Simulation summary

- SrAuAs (P63/mmc), on the lattice of SrAuP: PET-OMat-S (machine-learned potential) G$_{Hill}$ 36.61 GPa, Young's modulus (Voigt–Reuss–Hill average) 94.74 GPa, elastic stiffness c11 164.9 GPa, elastic stiffness c12 85.76 GPa, elastic stiffness c13 38.27 GPa, elastic stiffness c33 89.34 GPa
- AlAuHf$_2$ (I4/mmm, #139): PET-MAD-S 1.6 (machine-learned potential) G$_{Hill}$ 55.65 GPa, Young's modulus (Voigt–Reuss–Hill average) 146.6 GPa, elastic stiffness c11 171.7 GPa, elastic stiffness c12 96.01 GPa, elastic stiffness c13 117.2 GPa, elastic stiffness c33 213.1 GPa
- Co$_2$SbZr (P6$_3$/mmc, #194): PET-OMat-S (machine-learned potential) G$_{Hill}$ 64.20 GPa, Young's modulus (Voigt–Reuss–Hill average) 169.6 GPa, elastic stiffness c11 262.8 GPa, elastic stiffness c12 130.7 GPa, elastic stiffness c13 110.7 GPa, elastic stiffness c33 206.7 GPa
- C$_3$SiW$_8$ (R$\bar{3}$m, #166): SevenNet-l3i5 (machine-learned potential) G$_{Hill}$ 57.68 GPa, Young's modulus (Voigt–Reuss–Hill average) 162.3 GPa, elastic stiffness c11 372.1 GPa, elastic stiffness c12 262.2 GPa, elastic stiffness c13 247.4 GPa, elastic stiffness c33 349.1 GPa
- TiIr4Al3 (P4/mmm): PET-OMat-S (machine-learned potential) G$_{Hill}$ 110.7 GPa, Young's modulus (Voigt–Reuss–Hill average) 285.4 GPa, elastic stiffness c11 438.8 GPa, elastic stiffness c12 81.68 GPa, elastic stiffness c13 169.5 GPa, elastic stiffness c33 311.7 GPa
- Au$_2$FeMn$_5$N$_2$ (I4/mmm, #139): PET-OMat-S (machine-learned potential) G$_{Hill}$ 56.63 GPa, Young's modulus (Voigt–Reuss–Hill average) 149.3 GPa, elastic stiffness c11 233.1 GPa, elastic stiffness c12 103.2 GPa, elastic stiffness c13 95.68 GPa, elastic stiffness c33 188.0 GPa
- SrTaBiO6 (P312): MACE-MPA-0 (machine-learned potential) G$_{Hill}$ 34.98 GPa, Young's modulus (Voigt–Reuss–Hill average) 91.15 GPa, elastic stiffness c11 182.8 GPa, elastic stiffness c12 98.52 GPa, elastic stiffness c13 41.09 GPa, elastic stiffness c33 72.86 GPa
- Fe$_8$MnPd$_4$Pt$_3$ (P4mm, #99), same cell size and shape as MnFe$_8$Co$_3$Pd$_4$: r²SCAN (remark: doubtful) G$_{Hill}$ 84.25 GPa, Young's modulus (Voigt–Reuss–Hill average) 227.4 GPa, elastic stiffness c11 340.0 GPa, elastic stiffness c12 163.2 GPa, elastic stiffness c13 239.9 GPa, elastic stiffness c33 316.2 GPa
- Pb$_3$Rb$_2$Te$_5$ (C2/m, #12), same cell size and shape as Rb$_2$Ge$_3$Te$_5$: r²SCAN G$_{Hill}$ 7.24 GPa, Young's modulus (Voigt–Reuss–Hill average) 19.96 GPa, ν$_H$ 0.379, aggregate compressional wave velocity V$_P$ 2.390 km/s, polycrystalline transverse sound velocity 1.054 km/s
- Co$_6$FeV (P$\bar{6}$m2, #187): PET-OMat-S (machine-learned potential) G$_{Hill}$ 104.4 GPa, Young's modulus (Voigt–Reuss–Hill average) 259.7 GPa, elastic stiffness c11 327.3 GPa, elastic stiffness c12 117.1 GPa, elastic stiffness c13 73.12 GPa, elastic stiffness c33 341.1 GPa
- ClF$_3$PdTl$_2$ (Amm2, #38): SevenNet-0 (machine-learned potential) G$_{Hill}$ 5.15 GPa, Young's modulus (Voigt–Reuss–Hill average) 13.59 GPa, ν$_H$ 0.319, aggregate compressional wave velocity V$_P$ 1.770 km/s, polycrystalline transverse sound velocity 0.913 km/s, Debye temperature derived from elastic moduli 106.5 K
- Fe$_3$Mn (P2/m, #10): MEAM (force field) G$_{Hill}$ 80.10 GPa, Young's modulus (Voigt–Reuss–Hill average) 205.9 GPa, ν$_H$ 0.285, aggregate compressional wave velocity V$_P$ 5.853 km/s, polycrystalline transverse sound velocity 3.207 km/s, Debye temperature derived from elastic moduli 466.8 K
- Ta2GaGe (P6_3/mmc, no. 194): PET-OMat-S (machine-learned potential) G$_{Hill}$ 78.88 GPa, Young's modulus (Voigt–Reuss–Hill average) 199.4 GPa, elastic stiffness c11 208.3 GPa, elastic stiffness c12 69.87 GPa, elastic stiffness c13 129.3 GPa, elastic stiffness c33 218.1 GPa
- Al$_2$La$_2$MgZn (Immm, #71): PET-MAD-S 1.6 (machine-learned potential) G$_{Hill}$ 28.17 GPa, Young's modulus (Voigt–Reuss–Hill average) 71.28 GPa, ν$_H$ 0.265, aggregate compressional wave velocity V$_P$ 4.329 km/s, polycrystalline transverse sound velocity 2.446 km/s, Debye temperature derived from elastic moduli 277.8 K
- CrFe2Ni9 (P4/mmm): MACE-MPA-0 (machine-learned potential) G$_{Hill}$ 106.1 GPa, Young's modulus (Voigt–Reuss–Hill average) 271.7 GPa, elastic stiffness c11 304.3 GPa, elastic stiffness c12 159.4 GPa, elastic stiffness c13 154.2 GPa, elastic stiffness c33 309.6 GPa
- LiRhSnTi (F$\bar{4}$3m, #216): r²SCAN G$_{Hill}$ 65.15 GPa, Young's modulus (Voigt–Reuss–Hill average) 169.0 GPa, elastic stiffness c11 193.8 GPa, elastic stiffness c12 111.3 GPa, elastic stiffness c44 88.58 GPa
- Al$_4$CoCu$_2$ (R$\bar{3}$m, #166): SevenNet-0 (machine-learned potential) G$_{Hill}$ 37.15 GPa, Young's modulus (Voigt–Reuss–Hill average) 101.0 GPa, elastic stiffness c11 151.8 GPa, elastic stiffness c12 91.72 GPa, elastic stiffness c13 95.76 GPa, elastic stiffness c33 232.7 GPa
- zinc metasilicate (Amm2, #38), same cell size and shape as ZnGeO$_3$: SevenNet-0 (machine-learned potential) G$_{Hill}$ 34.61 GPa, Young's modulus (Voigt–Reuss–Hill average) 85.05 GPa, ν$_H$ 0.229, aggregate compressional wave velocity V$_P$ 5.561 km/s, polycrystalline transverse sound velocity 3.298 km/s, Debye temperature derived from elastic moduli 443.2 K
- CoCuIn$_2$Ni$_2$ (P3m1, #156): MACE-MPA-0 (machine-learned potential) G$_{Hill}$ 32.73 GPa, Young's modulus (Voigt–Reuss–Hill average) 90.77 GPa, elastic stiffness c11 223.4 GPa, elastic stiffness c12 104.1 GPa, elastic stiffness c13 75.77 GPa, elastic stiffness c33 241.6 GPa
- AlFSe (P$\bar{1}$, #2): rev-vdW-DF2 G$_{Hill}$ 12.74 GPa, Young's modulus (Voigt–Reuss–Hill average) 32.94 GPa, ν$_H$ 0.292
- Li8TiSnO8 (Amm2): MACE-MPA-0 (machine-learned potential) G$_{Hill}$ 42.21 GPa, Young's modulus (Voigt–Reuss–Hill average) 107.9 GPa, ν$_H$ 0.278, aggregate compressional wave velocity V$_P$ 6.742 km/s, polycrystalline transverse sound velocity 3.738 km/s, Debye temperature derived from elastic moduli 562.8 K
- CsRbLiSb (P21/m): PBEsol G$_{Hill}$ 6.36 GPa, Young's modulus (Voigt–Reuss–Hill average) 16.44 GPa, ν$_H$ 0.293, aggregate compressional wave velocity V$_P$ 2.450 km/s, polycrystalline transverse sound velocity 1.325 km/s
- Pd3Al (Pm-3m): PET-MAD-S 1.6 (machine-learned potential) G$_{Hill}$ 62.51 GPa, Young's modulus (Voigt–Reuss–Hill average) 165.8 GPa, elastic stiffness c11 207.1 GPa, elastic stiffness c12 134.6 GPa, elastic stiffness c44 90.06 GPa, ν$_H$ 0.326
- VAs (I41md): PET-OMAD-S (machine-learned potential) G$_{Hill}$ 93.85 GPa, Young's modulus (Voigt–Reuss–Hill average) 234.1 GPa, elastic stiffness c11 263.2 GPa, elastic stiffness c12 138.7 GPa, elastic stiffness c13 98.01 GPa, elastic stiffness c33 213.3 GPa